Computed values

## substrate-free ZrO₂ film 6 cation layers thick, cut parallel to the (010) plane of the monoclinic P21/c crystal, double-sided H₂O adsorption, 3 per side per 27 Å² cell
PBEsol on r2SCAN+rVV10 geometries results
remark: not checked against measurements
energy relative to the bulk monoclinic (P21/c) phase and free H2O at 0 K: -166.9 meV per cation

## gaseous MoOCl2, name: dichlorooxomolybdenum
ωB97X-D3(BJ) results
Hirshfeld charge on the Mo atom: 0.73 e
Hirshfeld charge on the O atom: -0.29 e
Hirshfeld charge on each Cl atom: -0.22 e
Hirshfeld spin population on the Mo atom: 1.85
Hirshfeld spin population on the O atom: -0.06
Hirshfeld spin population on each Cl atom: 0.10

## a-InGaZnO₄ with surface OH (rearranged structure) after OH → Cl exchange at 6.9 sites/nm², removal of one surface atom as ZnCl2(g), in-plane supercell area: 1.16 nm2
rev-vdW-DF2//r2SCAN+rVV10 results
remark: not checked against measurements; a rebuilt layer, which a real surface needn't reach; an upper bound; one patch of a glass that a learned potential made
removal energy (at the easiest site found, with any ligands taken from the surface): 2.79 eV

## clean Mo(110), MoCl5 adsorbed on a full inhibitor layer of acetone (bound by acetone → C3H5O* + ½ H2; 4.6 per nm²), supercell area 1.54 nm², p_gas = 10 Pa
transition-state theory on r2SCAN+rVV10 results
remark: not checked against measurements; each molecule is taken to wait as the bound ion; the adsorbed precursor is ionized, so this holds only at about one per cell; with estimated vibrations
log10 of the equilibrium fractional coverage by the intact molecule, ignoring reactions (400 °C): -0.2

## junction of two bcc W(110) electrodes separated by B at 3.5 atoms per nm², stacking from bottom to top, close-packed rows parallel
DFT (r2SCAN) results
remark: this method missed its lab check; an idealized interface
work of separation (at the weakest cut): 6.37 J/m²

## 1 ML H(fcc)/Ru(0001), surface Ru atom (bonded to 4 H and 9 Ru; 0.1 Å above the adsorbate-free surface's top heavy atom) beside reacted Cl2 (split into 2 × Cl (on Ru)), adsorbed at a surface density of 0.99 × 10¹⁴ per cm²
r2SCAN on r2SCAN+rVV10 geometries results
remark: other products may be lower
Bader charge of Ru (ground state): 0.19 e
Bader charge of Ru (with the core hole, counting its charge): -0.17 e

## tantalum monocarbide (space group Fm-3m), Ag(C) center
DFT (r2SCAN) results
Bader charge of Ag: -0.85 e
magnetic moment of Ag: 0.0 μB
relaxation volume: 14.6 Å³
shortest Ag-Ta distance: 2.50 Å
shortest Ag-C distance: 3.16 Å

## a-SiO₂ (4.1 OH/nm²) after the reaction O-H* + Mo(NtBu)2(NMe2)2 → O-Mo(NtBu)2(NMe2)* + HNMe2, reaction Mo(NtBu)2(NMe2)* + H2 → MoH(NtBu)(NHtBu)(NMe2)*, 1.45 nm² periodic slab model
optB88-vdW//r2SCAN+rVV10 results
remark: not checked against measurements; one patch of a glass that a learned potential made; the slab has a lower form
activation barrier (from the adsorbed state): 1.52 eV
transition-state energy (relative to the separated reactants): 1.42 eV
reaction energy (from the separated reactants to the adsorbed products, with the surface annealed): 0.32 eV

## CH₃CH(CH₃)O* → CH₃C(CH₃)O* + H* on Ni(111)
harmonic transition-state theory on rev-vdW-DF2 results
remark: this method missed its lab check on barriers
log10 of the forward rate constant in s⁻¹ (200 °C): 5.7
log10 of the forward rate constant in s⁻¹ (300 °C): 7.0
log10 of the forward rate constant in s⁻¹ (400 °C): 7.9
log10 of the backward rate constant in s⁻¹ (300 °C, per site at unit coverages): 8.1

## MeOH adsorbed on Si(100)-(2×1), with one Cl on each dimer atom, coverage 0.85 per nm², intact
ωB97M-V//r2SCAN+rVV10 results
remark: not checked against measurements
adsorption energy (negative if bound): -0.21 eV

## hydrogenated amorphous silicon, with 10% H (modelled as H12Si108), one Ar atom, at one cell's bottleneck, in a ring of 12 Si atoms, centred 2.18 Å from the nearest atom of the undisturbed glass, closest contact Ar to Si 2.61 Å
transition-state theory on r2SCAN+rVV10 results
remark: not checked against measurements; a learned potential made the glass; uncertain by an order of magnitude or more; a real film may be far more permeable
log10 of the permeability in mol/(m s Pa) (that cell's, dilute gas, 25 °C): -103.8
log10 of the permeability in mol/(m s Pa) (that cell's, dilute gas, 200 °C): -70.8
log10 of the permeability in mol/(m s Pa) (that cell's, dilute gas, 400 °C): -54.1

## Ti at the Σ7 (321)[-111] symmetric tilt grain boundary in fcc Ir, one solute atom per 0.83 nm²
DFT (r2SCAN) results
remark: this method missed its lab check
segregation energy from a substitutional site in bulk Ir (negative if bound) (most stable site): -0.03 eV

## tetragonal perovskite PTO, C(Ti) center, dopant-favourable growth limit, (Δμ_C, Δμ_Ti) = (-2.63, -7.92) eV with respect to the elements
r2SCAN with HSE06 band edges results
remark: not checked against measurements
formation energy with Fermi level at valence band top (charge +2): 1.45 eV
formation energy with Fermi level at valence band top (charge +1): 1.86 eV
formation energy with Fermi level at valence band top (charge 0): 1.67 eV
formation energy with Fermi level at valence band top (charge -1): 5.55 eV
formation energy with Fermi level at valence band top (charge -2): 7.89 eV
formation energy with Fermi level in mid gap: 1.67 eV

## α-aluminum oxide, Au(Al) center, +2 charge state, excluding phonon scattering by free carriers, isotropic average
PBEsol (partly with r2SCAN force constants) + T-matrix and Boltzmann transport results
remark: the same calculation in r2SCAN missed its lab check on dopants that give free carriers; the defect's scattering is probably a little low; may not be converged in the phonon mesh
threshold defect concentration (lowering the lattice thermal conductivity at 300 K by 10%): 1.3e+19 cm⁻³
threshold defect concentration (lowering the lattice thermal conductivity at 300 K by 50%): 2.2e+20 cm⁻³

## ZrO₂ (polar orthorhombic, No. 29) doped with Y and Ta on 6.25% and 6.25% of the cation sites respectively, unstressed, disorder represented by a single Zr₂₈Y₂Ta₂O₆₄ quasirandom cell
r2SCAN+rVV10 results
remark: not checked against measurements
mean optical permittivity: 5.04

## free pair of neutral aluminum and zirconium atoms, spin treatment: unrestricted, state: lowest found
scalar-relativistic r2SCAN results
net number of unpaired spins (1.8 Å apart): 1
net number of unpaired spins (2 Å apart): 1
net number of unpaired spins (2.2 Å apart): 5
net number of unpaired spins (2.4 Å apart): 5